With DFT (r2SCAN), we obtain for Ta3Si5C8 (space group P3m1) an E_form of -0.08 eV atom⁻¹.

With MACE-MPA-0 (machine-learned potential), we obtain for Ni7CoSi2 (space group I4/mmm) (remark: not the ground state) an E_form of -0.21 eV atom⁻¹.

Calculations on Sc4YN5 (space group R-3m) with r2SCAN+rVV10 (remark: doubtful: it includes the strain energy of another functional's geometry) yield an E_form of -2.22 eV atom⁻¹.

With DFT-PBEsol, we obtain for GaIn7N5As3 (space group P3m1) an E_form of 0.05 eV atom⁻¹.

With DFT-PBEsol, we obtain for Al2LuLaO6 (space group P4/mmm) an E_form of -3.33 eV atom⁻¹.

With DFT-PBEsol, we obtain for zinc aluminate spinel an E_form of -2.74 eV atom⁻¹. As measured, it has a formation enthalpy of -493.6 kcal/mol (gahnite, 298 K).

Calculations on MoV3C4 (space group I4/mmm) with N12 (remark: doubtful: it includes the strain energy of another functional's geometry) yield an E_form of -0.32 eV atom⁻¹.

Calculations on GeMoSe3Te (space group Pm) with SOGGA11 (remark: doubtful: it includes the strain energy of another functional's geometry) yield an E_form of -0.08 eV atom⁻¹.